crystal  symmetry  theory  calculated energy gap [eV]
monoclinic CsCu2PdCl8  C2/m  hybrid DFT (HSE06)  0.5
rhombohedral LiLuSe2  R-3m  DFT (r2SCAN)  2.1